Ga₂GeSe (I-42d, #122) / r2SCAN (remark: doubtful) / hole eff. mass (directional harmonic avg.): 0.131 mₑ
Ga₃InTe₁₀ (Cm, #8) / rev-vdW-DF2 (remark: doubtful) / hole eff. mass (directional harmonic avg.): 0.403 mₑ
TiCl₂ (R3m, #160), 2D form, N = 4 layers / r2SCAN+D3(BJ) / hole eff. mass (directional harmonic avg.): 0.602 mₑ
AgBSe2 (P-1) / PBEsol+D3(BJ) / hole eff. mass (directional harmonic avg.): 0.586 mₑ
chalcopyrite CdSiAs₂ / PBEsol / hole eff. mass (directional harmonic avg.): 0.104 mₑ
PbBa₂F₆ (Immm, #71) / MGGAC / hole eff. mass (directional harmonic avg.): 2.970 mₑ
B₄AlSb₂PAs₂ (Imm2, #44) / BEEF-vdW / hole eff. mass (directional harmonic avg.): 0.229 mₑ / alloy formation enthalpy from the Imm2 parent compounds B₄AlP₃As₂ and B₄AlSb₃As₂: 2.058 meV/atom
AuAgN₂O₆ (P2, #3) / r2SCAN (remark: doubtful) / hole eff. mass (directional harmonic avg.): 2.530 mₑ
HfCdCu₂S₄ (Fmm2, #42) / vdW-DF / hole eff. mass (directional harmonic avg.): 1.360 mₑ
Ga2Ti2O7 (P21/c) / r2SCAN+D3(BJ)-ATM / hole eff. mass (directional harmonic avg.): 1.575 mₑ
Ga₂AlIn₂P₃S₃ (Pmm2, #25) / TASK / hole eff. mass (directional harmonic avg.): 1.213 mₑ
BaI₄ (P-1, #2) / PBEsol (remark: doubtful) / hole eff. mass (directional harmonic avg.): 0.576 mₑ
B2TeSeS2 (P-1) / LDA / hole eff. mass (directional harmonic avg.): 0.464 mₑ
PtPdS4 (C2/m) / rev-vdW-DF2 / hole eff. mass (directional harmonic avg.): 1.690 mₑ
Mg₃SeS₂ (Pm, #6) / AM05 / hole eff. mass (directional harmonic avg.): 0.752 mₑ
ZrGeSeTe3 (Cmc21), sheet, 2 layers / LDA / hole eff. mass (directional harmonic avg.): 0.718 mₑ
InCdRbCl₆ (P312, #149) / PBEsol (remark: doubtful) / hole eff. mass (directional harmonic avg.): 5.948 mₑ
YLaO₂Te (I4mm, #107) / TASK / hole eff. mass (directional harmonic avg.): 0.508 mₑ
zircon-type VYO₄ / LAK / hole eff. mass (directional harmonic avg.): 4.269 mₑ
SnGeB₄O₆F₄ (Cm, #8) / r2SCAN+rVV10 / hole eff. mass (directional harmonic avg.): 1.917 mₑ / alloy formation enthalpy from the P31m parent compounds SnB₂O₃F₂ and GeB₂O₃F₂: 1.712 meV/atom
NbTaSr₃O₈ (R3m, #160) / r2SCAN (remark: doubtful) / hole eff. mass (directional harmonic avg.): 2.253 mₑ
Al₂SiSe (I-42d, #122) / r2SCAN / hole eff. mass (directional harmonic avg.): 0.565 mₑ
Rb₄Cs₄TeSe₃ (I4mm, #107) / r2SCAN (remark: doubtful) / hole eff. mass (directional harmonic avg.): 3.259 mₑ
CdI2-type SiS₂, 2D form, N = 3 layers / rVV10 (remark: doubtful: two programs disagree under rVV10) / hole eff. mass (directional harmonic avg.): 0.372 mₑ
Ga₅InSe₅S (Cm, #8) / r2SCAN-L / hole eff. mass (directional harmonic avg.): 0.324 mₑ
LaSbO₄ (C2/c, #15) / TM (remark: doubtful) / hole eff. mass (directional harmonic avg.): 2.010 mₑ
Zr₃Sr₂O₈ (C2/m, #12) / BEEF-vdW / hole eff. mass (directional harmonic avg.): 2.351 mₑ
AlNi₂Hf₂As (I-42d, #122) / PBEsol / hole eff. mass (directional harmonic avg.): 0.506 mₑ / G_Hill: 82.31 GPa / Young's modulus (Voigt–Reuss–Hill average): 208.1 GPa / C11: 260.7 GPa / C12: 91.05 GPa / C13: 92.31 GPa
LaCsTeS (P1, #1) / PBEsol / hole eff. mass (directional harmonic avg.): 0.690 mₑ / alloy formation enthalpy from the R-3m parent compounds CsLaS₂ and CsLaTe₂: 24.38 meV/atom
SnPb₄Se₂STe₂ (Amm2, #38) / r2SCAN / hole eff. mass (directional harmonic avg.): 0.228 mₑ
AgLiK₂Rb₂As₂ (P-1, #2) / HLE16 (remark: doubtful) / hole eff. mass (directional harmonic avg.): 6.679 mₑ
Ruddlesden–Popper Zr₂Ba₃O₇ / PBEsol (remark: doubtful) / hole eff. mass (directional harmonic avg.): 1.433 mₑ